Computed values

* rhombohedral Zr2CuGa3 (space group R-3m, #166): r2SCAN E_f -0.55 eV/atom
* tetragonal LaAg2Si2 (space group I4/mmm, #139): r2SCAN E_f -0.50 eV/atom
* rhombohedral Sc8ZrN6 (space group R-3, #148): MS-PBEl (remark: doubtful: it includes the strain energy of another functional's geometry) E_f -1.51 eV/atom
* tetragonal Fe5Co3PtNi (space group P4mm, #99): LDA (remark: doubtful: it includes the strain energy of another functional's geometry) E_f 0.02 eV/atom
* tetragonal Nb2AuAl (space group I4/mmm, #139): PET-MAD-S 1.6 (machine-learned potential) E_f -0.35 eV/atom
* orthorhombic HfSn2SiO8 (space group Pmm2, #25): HSE06 E_f -2.36 eV/atom
* orthorhombic Cu2ZnGeS2Se2 (space group Fmm2, #42): r2SCAN E_f -0.50 eV/atom
* trigonal TaSiGe (space group P3112, #151): RPA@r2SCAN E_f -0.32 eV/atom
* tetragonal YV2Co2 (space group I4/mmm, #139): MACE-MPA-0 (machine-learned potential) (remark: doubtful: it relaxed to a cell whose proportions differ from the given one's by over 8%) E_f -0.12 eV/atom
* KTl2TaSe4 (space group I-42m): HSE06 (remark: doubtful: it includes the strain energy of another functional's geometry) E_f -0.86 eV/atom
* Lu6Cu2ZnAg3 (space group I4mm): PBEsol E_f -0.30 eV/atom
* trigonal RuCoAg2Al6 (space group P3m1, #156): SevenNet-0 (machine-learned potential) E_f -0.35 eV/atom
* rhombohedral NiAg6 (space group R-3m, #166): OFR2 (remark: doubtful: it includes the strain energy of another functional's geometry) E_f 0.15 eV/atom
* tetragonal CdSn2S3 (space group I4/mmm, #139): vdW-DF2 (remark: doubtful: it includes the strain energy of another functional's geometry) E_f -0.54 eV/atom
* trigonal BiSc5Se6Te3 (space group P3m1, #156): r2SCAN+D3(BJ) E_f -1.50 eV/atom
* Mn7Pd9 (space group I4/mmm): MACE-MPA-0 (machine-learned potential) (remark: doubtful: it relaxed to a cell whose proportions differ from the given one's by over 8%) E_f -0.26 eV/atom
* trigonal HfNbCSb (space group P-3m1, #164): PBEsol E_f -0.68 eV/atom
* tetragonal La3HfN2 (space group I4/mmm, #139): PBEsol E_f -1.00 eV/atom
* Sr2AgSb (space group Fm-3m): WC E_f -0.71 eV/atom
* cubic Hf3TaN (space group Pm-3m, #221): PET-OMat-S (machine-learned potential) E_f -0.72 eV/atom
* Sc7Ni2Te2 (space group Imm2): HSE06 E_f -0.73 eV/atom
* monoclinic NbPt2Se6 (space group C2/m, #12): r2SCAN+D3(BJ) E_f -0.52 eV/atom
* MgY2Te4 (space group R-3m): r2SCAN+D3(BJ) E_f -1.44 eV/atom
* monoclinic Co2Pd3Ni3 (space group Pm, #6): PET-OMat-S (machine-learned potential) E_f 0.03 eV/atom